Simulation summary

Within r2SCAN shifted to the HSE06 gap, Li4O(CO3) (space group Cm) is found to have a static index of refraction (electronic only) of 1.55, an optical dielectric constant of 2.39, a refractive index n (λ = 589 nm) of 1.56, a static electronic birefringence of 0.126, a birefringence at 589 nm of 0.132 and a reciprocal dispersive power of 57. Within r2SCAN shifted to the HSE06 gap, Cs2Sn2Ge2O7 (space group P-3m1) is found to have a static index of refraction (electronic only) of 1.89, an optical dielectric constant of 3.56, a refractive index n (λ = 589 nm) of 1.95, a static electronic birefringence of 0.084, a birefringence at 589 nm of 0.114 and a reciprocal dispersive power of 18. Within r2SCAN+rVV10 shifted to the HSE06 gap, BaAg2SiTe2S2 (space group Fmm2) is found to have a static index of refraction (electronic only) of 2.62, an optical dielectric constant of 6.87, a refractive index n (λ = 589 nm) of 2.88, a static electronic birefringence of 0.185, a birefringence at 589 nm of 0.250 and an E_onset (direct absorption, α = 1/μm) of 2.50 eV. Within r2SCAN+rVV10 shifted to the HSE06 gap, AgAlTeSe (space group Cc) is found to have a static index of refraction (electronic only) of 2.60, an optical dielectric constant of 6.75, a refractive index n (λ = 589 nm) of 2.85, a static electronic birefringence of 0.062, a birefringence at 589 nm of 0.073 and an E_onset (direct absorption, α = 1/μm) of 2.38 eV. Within r2SCAN shifted to the HSE06 gap, LiAlCl4 (space group P21/c) is found to have a static index of refraction (electronic only) of 1.63, an optical dielectric constant of 2.66, a refractive index n (λ = 589 nm) of 1.65, a static electronic birefringence of 0.020, a birefringence at 589 nm of 0.021 and a reciprocal dispersive power of 52. C16H20N6O8Zn (space group P-1) was studied in r2SCAN+rVV10 shifted to the HSE06 gap, where its static index of refraction (electronic only) equals 1.83, its optical dielectric constant equals 3.36, its refractive index n (λ = 589 nm) equals 1.91, its static electronic birefringence equals 0.453, its birefringence at 589 nm equals 0.536 and its reciprocal dispersive power equals 13. Within r2SCAN+rVV10 shifted to the HSE06 gap, C8H6CaO5 (space group P21/c) is found to have a static index of refraction (electronic only) of 1.70, an optical dielectric constant of 2.89, a refractive index n (λ = 589 nm) of 1.74, a static electronic birefringence of 0.164, a birefringence at 589 nm of 0.189 and a reciprocal dispersive power of 26. Within r2SCAN shifted to the HSE06 gap, K3NaPu2O6 (space group C2/m) is found to have a static index of refraction (electronic only) of 1.89, an optical dielectric constant of 3.58, a refractive index n (λ = 589 nm) of 1.96, a static electronic birefringence of 0.196, a birefringence at 589 nm of 0.268 and a reciprocal dispersive power of 13. Within r2SCAN+rVV10 shifted to the HSE06 gap, C2H4CdIN5 (space group P21/c) is found to have a static index of refraction (electronic only) of 1.79, an optical dielectric constant of 3.22, a refractive index n (λ = 589 nm) of 1.83, a static electronic birefringence of 0.112, a birefringence at 589 nm of 0.120 and a reciprocal dispersive power of 32. Within r2SCAN+rVV10 shifted to the HSE06 gap, C23H13Cl2NO (space group P-1) is found to have a static index of refraction (electronic only) of 2.15, an optical dielectric constant of 4.64, a refractive index n (λ = 589 nm) of 2.85, a static electronic birefringence of 1.034, a birefringence at 589 nm of 2.406 and an E_onset (direct absorption, α = 1/μm) of 2.25 eV. LuBr3 (space group R-3) was studied in r2SCAN+rVV10 shifted to the HSE06 gap, where its static index of refraction (electronic only) equals 1.89, its optical dielectric constant equals 3.58, its refractive index n (λ = 589 nm) equals 1.94, its static electronic birefringence equals 0.027, its birefringence at 589 nm equals 0.030 and its reciprocal dispersive power equals 30. Cs4TlSbCl12 (space group I41/amd) was studied in r2SCAN+rVV10 shifted to the HSE06 gap, where its static index of refraction (electronic only) equals 1.83, its optical dielectric constant equals 3.33, its refractive index n (λ = 589 nm) equals 1.93, its static electronic birefringence equals 0.005, its birefringence at 589 nm equals 0.017 and its E_onset (direct absorption, α = 1/μm) equals 2.31 eV. Within r2SCAN+rVV10 shifted to the HSE06 gap, Rb3La3NpSe8 (space group R-3m) is found to have a static index of refraction (electronic only) of 2.17, an optical dielectric constant of 4.71, a refractive index n (λ = 589 nm) of 2.29, a static electronic birefringence of 0.161, a birefringence at 589 nm of 0.215 and an E_onset (direct absorption, α = 1/μm) of 2.64 eV. Within r2SCAN+rVV10 shifted to the HSE06 gap, Rb6BrF5 (space group C2/m) is found to have a static index of refraction (electronic only) of 1.49, an optical dielectric constant of 2.23, a refractive index n (λ = 589 nm) of 1.50, a static electronic birefringence of 0.003, a birefringence at 589 nm of 0.003 and a reciprocal dispersive power of 65. CsNi(SCN)3 (space group P21/c) was studied in r2SCAN shifted to the HSE06 gap, where its static index of refraction (electronic only) equals 1.86, its optical dielectric constant equals 3.45, its refractive index n (λ = 589 nm) equals 1.91, its static electronic birefringence equals 0.281, its birefringence at 589 nm equals 0.313 and its reciprocal dispersive power equals 20. Cs2UI6 (space group Fm-3m) was studied in r2SCAN+U shifted to the HSE06 gap, where its static index of refraction (electronic only) equals 1.92, its optical dielectric constant equals 3.69, its refractive index n (λ = 589 nm) equals 2.00, its E_onset (direct absorption, α = 1/μm) equals 2.62 eV, its theoretical energy difference ΔE (absorption onset minus band gap) equals 0.01 eV and its E_onset (direct absorption, α = 10/μm) equals 4.26 eV.